Calculated properties

At the r2SCAN+rVV10 level, the (1 0 0) facet of AlNiRuNb (I4̄m2, no. 119) (8.0 Å film) shows a density of states within about 0.2 eV of the Fermi energy of 0.772 states/eV per atom.
According to r2SCAN+rVV10, the (0 0 1) facet of Cu₂Ti₃O (P4₁32, no. 213) (6.6 Å film) has an E_vac − EF of 3.94 eV.
At the r2SCAN level, the (110) surface of Zr4AuIn3 (P4/mmm) (11.0 Å film) shows an E_vac − EF of 3.89 eV.
According to r2SCAN, IrHfGe (Pnma, no. 62) has a density of states within about 0.4 eV of the Fermi energy of 0.505 states/eV per atom.
According to TPSS, Ag incorporated on the Mn sublattice in orthorhombic Al₆Mn (1 in 6) has a density of states within about 0.4 eV of the Fermi energy of 0.330 states/eV per atom.
According to PET-OMat-S (machine-learned potential), Sn substituting for In in AuCu4In (F-43m) (1 in 4) has a substitution energy E_sub of 0.07 eV.
At the HSE06 level, Cu incorporated on the Cd sublattice (site 1 of 2) in Cd₃BeTe₄ (I4̄2m, no. 121) (1 in 15) shows a calculated maximum bandgap in the neighbourhood of the Fermi energy of 1.682 eV, a M_tot per cell of 1 μ_B and a largest atomic spin magnetic moment of 0.219 μ_B.
At the HSE06 level, N incorporated on the O sublattice in Li₂O (P4₂/mnm, no. 136) (1 in 8) shows a substitution energy E_sub of 5.73 eV.
According to HSE06, Y4SiAs2Se (I-4m2) has a density of states within about 0.4 eV of the Fermi energy of 0.116 states/eV per atom.
According to HSE06, a neutral Hf vacancy (next to 4 C and 2 N) in Hf₅C₄N (C2/m, no. 12) (30-atom cell) has a density of states within about 0.4 eV of the Fermi energy of 0.176 states/eV per atom.
At the HSE06+D3(BJ) level, a neutral Ag vacancy in RhAg₂Cl₆ (R3̄, no. 148) (36-atom cell, from the pure elements) (remark: doubtful: it includes the strain energy of another functional's geometry) shows a ΔEf of 1.54 eV.
At the PBEsol+DMFT level, NiSrSe₂ (Cmcm, no. 63) shows a long-time d-shell moment in the paramagnet (maximum over sites) of 0.136 μ_B, a largest instantaneous d-electron local moment of 0.963 μ_B and a m*/m_band of 1.476.